At the DFT (PBEsol) level, Ni3PdIn8 (Pm-3m) shows a frequency of the lowest Γ-point optical mode (negative values denote imaginary frequencies) of 75.23 cm-1.

According to HISS, AgF6Sb (R-3) has a theoretical E_g^dir of 5.140 eV.

At the HSE12s level, Cu2NiSn2 (P-6m2) (lattice fixed to that of PdCu2Sn2) (remark: without LO-TO splitting) shows a maximum zone-center phonon frequency (no LO-TO splitting) of 182 cm-1.

According to DFT-LDA, Hf2RhZr (P4/mmm) (remark: doubtful: it includes the strain energy of another functional's geometry) has a ΔE_f of -0.44 eV/atom.

At the optB88-vdW level, ScTa2Ru3 (P4/mmm) shows a D(E) averaged from about 0.2 eV below to about 0.2 eV above E_F of 0.709 states/eV per atom.

At the rev-vdW-DF2 level, InNb5 (P4/mmm) shows a D(E) averaged from about 0.2 eV below to about 0.2 eV above E_F of 0.773 states/eV per atom.

At the DFT (PBEsol) level, AlS3TeTlZn (P1) shows a bulk modulus K of 40 GPa.

At the HSE06 hybrid DFT level, AgAl3Ti2 (Cmmm) ((010) plane strained biaxially by -1.5%) shows a frequency of the lowest Γ-point optical mode (negative values denote imaginary frequencies) of 118.1 cm-1.